DFT-PBE gives Ag11CuSn4 (Pmm2) (remark: doubtful: the k-mesh, or the interpolation on it, may be too coarse) a density of states within about 0.4 eV of the Fermi level of 0.256 states/eV per atom.

r²SCAN+D3(BJ)-ATM predicts that NbS₈VW₂ (Pmm2) (+1.6% biaxial strain in the (010) plane, other dimensions held) has a density of states within about 0.4 eV of the Fermi level of 0.169 states/eV per atom, a spin polarisation near the Fermi level of -37.83 % and a largest spin moment on one atom of 1.080 μB.

DFT-PBE predicts that La₂O₉Ti₃Y (P4/mmm) (on the lattice of La2YAl3O9) has a density of states within about 0.4 eV of the Fermi level of 0.349 states/eV per atom.

rSCAN predicts that Hf₇Si₈Zr (Pmmm) (at 16 GPa) has a density of states within about 0.4 eV of the Fermi level of 0.388 states/eV per atom.

PW91 gives ClK₁₀N₃ (P-6m2) a density of states within about 0.4 eV of the Fermi level of 0.432 states/eV per atom.

DFT-PBE gives CoPd (R-3m) a density of states within about 0.4 eV of the Fermi level of 1.230 states/eV per atom, a spin polarisation near the Fermi level of -73.44 % and a largest spin moment on one atom of 1.909 μB. As measured, CoPd (phase not stated) has an ordered moment of 2 μB (for Co, neutron diffraction).

DFT-PBEsol gives diruthenium phosphide (Ru₂P) (Pnma) (+0.5% biaxial strain in the (001) plane) a density of states within about 0.4 eV of the Fermi level of 0.915 states/eV per atom, an energy relative to the unstrained cell of 0.858 meV/atom and a mean in-plane stress, positive in tension of 1.721 GPa.

DFT (r2SCAN) predicts that GaInSeTe (P2/m) (at 2 GPa) has a density of states within about 0.4 eV of the Fermi level of 0.347 states/eV per atom.

LAK gives MoS₈Ti₂W (P3m1) a density of states within about 0.4 eV of the Fermi level of 0.135 states/eV per atom.

DFT-PBE gives C₄Ge₂Si₅Sn (P3m1) (+2.4% uniaxial strain along [1-100]) a density of states within about 0.4 eV of the Fermi level of 0.156 states/eV per atom and a uniaxial stress, positive in tension of 3.808 GPa.

DFT-PBEsol predicts that HfN₃Zr₂ (P-3m1) (-1.2% uniaxial strain along [11-20]) has a density of states within about 0.4 eV of the Fermi level of 0.319 states/eV per atom, an energy relative to the unstrained cell of 1.779 meV/atom and a uniaxial stress, positive in tension of -4.065 GPa.

DFT (LDA) predicts that Mo₃ReS₄Se₄ (P3m1) (at 1 GPa) has a density of states within about 0.4 eV of the Fermi level of 0.253 states/eV per atom and a largest spin moment on one atom of 0.000 μB.

DFT-PBE predicts that LiCo6P4 (P-6m2) (+1.5% biaxial strain in the (10-10) plane) has a density of states within about 0.4 eV of the Fermi level of 0.614 states/eV per atom, an energy relative to the unstrained cell of 5.489 meV/atom and a mean in-plane stress, positive in tension of 5.265 GPa.

DFT-PBEsol predicts that Li₂NbSe₂ (P-4m2) (P-4m2 order with 100% unlike pairs) has a density of states within about 0.4 eV of the Fermi level of 0.740 states/eV per atom and an energy relative to the P-4m2 order with 67% unlike pairs of -20.10 meV/atom.

DFT-PBE predicts that Co₂NiSi₆ (Cmcm) has a density of states within about 0.4 eV of the Fermi level of 0.272 states/eV per atom and an energy relative to the I4/mmm order of -3.220 meV/atom.

DFT-PBEsol predicts that Mo₃ReS₄Te₄ (Pm) (at 1 GPa) has a density of states within about 0.4 eV of the Fermi level of 0.352 states/eV per atom.

rSCAN predicts that TaW2MoSe8 (P-6m2) has a density of states within about 0.4 eV of the Fermi level of 0.190 states/eV per atom.

SCAN predicts that elemental cerium (Ce) (P6₃/mmc) has a density of states within about 0.4 eV of the Fermi level of 2.245 states/eV per atom.

DFT-PBE gives Al₄C₅HfZr (R3m) (-1% biaxial strain in the (11-20) plane) a density of states within about 0.4 eV of the Fermi level of 0.154 states/eV per atom, an energy relative to the unstrained cell of 3.055 meV/atom and a mean in-plane stress, positive in tension of -4.111 GPa.

DFT (r2SCAN) predicts that CdCu₂O₄Sn (P312) (+3% biaxial strain in the (10-10) plane, other dimensions held) has a density of states within about 0.4 eV of the Fermi level of 0.169 states/eV per atom.

DFT (LDA) predicts that GeLi₆Ni₆SnZn₂ (Fmm2) (on the lattice of Pt6Li6Zn2SnGe) has a density of states within about 0.4 eV of the Fermi level of 0.631 states/eV per atom.

DFT-PBE gives thiospinel CuIr2S4 (Fd-3m) (-4.5% biaxial strain in the (001) plane, other dimensions held) (remark: doubtful) a density of states within about 0.4 eV of the Fermi level of 0.455 states/eV per atom.

DFT (r2SCAN) predicts that rubidium graphite (RbC₈) (Fddd) (-2.25% uniaxial strain along [010]) (remark: doubtful) has a density of states within about 0.4 eV of the Fermi level of 0.174 states/eV per atom.

rev-vdW-DF2 predicts that In₂Pt₃ (P6₃/mmc) (-2.25% uniaxial strain along [0001], other dimensions held) (remark: doubtful) has a density of states within about 0.4 eV of the Fermi level of 0.197 states/eV per atom.

DFT-PBEsol gives arsenopyrite-type cobalt diantimonide a density of states within about 0.4 eV of the Fermi level of 0.275 states/eV per atom.

rSCAN gives O₁₃Ta₆ (C2/m) a density of states within about 0.4 eV of the Fermi level of 0.262 states/eV per atom.

DFT (LDA) gives MoN₂W (P3m1) (-0.75% biaxial strain in the (0001) plane) a density of states within about 0.4 eV of the Fermi level of 0.387 states/eV per atom and a mean in-plane stress, positive in tension of -5.311 GPa.

DFT (r2SCAN) predicts that Al₂C₄Ti₃V₃ (P3m1) has a density of states within about 0.4 eV of the Fermi level of 0.367 states/eV per atom.

DFT (r2SCAN) gives VSnS4 (Imma) a density of states within about 0.4 eV of the Fermi level of 0.427 states/eV per atom, a spin polarisation near the Fermi level of 70.18 % and a largest spin moment on one atom of 1.139 μB.

PBE+D3(BJ) predicts that TaW3S4Se4 (P3m1) (-1.5% uniaxial strain along [1-100]) has a density of states within about 0.4 eV of the Fermi level of 0.197 states/eV per atom, an energy relative to the unstrained cell of 2.782 meV/atom and a uniaxial stress, positive in tension of -3.140 GPa.

DFT (r2SCAN) gives FeCo3S8 (R-3) a density of states within about 0.4 eV of the Fermi level of 0.336 states/eV per atom, a spin polarisation near the Fermi level of 87.87 % and a largest spin moment on one atom of 0.912 μB.

DFT (LDA) predicts that PbSi2C2Sn (P3m1) (-2.4% uniaxial strain along [0001]) has a density of states within about 0.4 eV of the Fermi level of 0.260 states/eV per atom.